First-principles data

C$_3$NTi$_4$ (R$\bar{3}$m) by r²SCAN => heat of formation -1.3 eV per atom